Computed values

Task: estimate the r2SCAN meta-GGA result for ZnHg3Te4 (space group Amm2) (remark: without LO-TO splitting).
Answer: maximum zone-center phonon frequency (no LO-TO splitting) 163 1/cm